Computed values

HISS run on As dangling bond (back-bonded to two Ga) near the Al2O3/As-terminated GaAs(001) interface, 0.7 Å into the GaAs from interface 1, the upper As-terminated (001) face of GaAs against Al2O3, total charge 0, reaction: among the atoms of As-H + HF, a step that breaks As-H and F-H and forms As-As and H-H (remark: one path at one site in one model; not checked against measurements) finished: final-state energy EFS measured from the neutral passivated site and gas-phase HF at infinite separation = -1.53 eV